tetragonal Mo2NbW (space group P4/mmm); PET-OMAD-S (machine-learned potential); ΔEf: -0.08 eV per atom